Calculated properties

Au2Ag3In2 [C2/m]; DFT-r2SCAN; density of states within about 0.2 eV of the Fermi energy: 0.263 states/eV per atom
La₃Pd₂Ag [R-3c, rhombohedral], neutral vacant lanthanum site (Va(La)), 24-atom cell; GAM; density of states within about 0.4 eV of the Fermi energy: 1.378 states/eV per atom
MnFe3Co2 [Cmmm], (010) surface, 6.0 Å film; DFT-HSE06 (remark: doubtful); vacuum work function: 4.77 eV
anti-NiAs-type NbN, tin atom occupying a niobium lattice site (Sn(Nb)), 1 in 18; DFT-r2SCAN; unit-cell edge length a: 2.979 angstrom; cell length c: 5.631 angstrom; mean dopant–neighbour distance over the 6 closest atoms: 2.362 angstrom; atomic volume change ΔΩ/Ω0: 1.513 %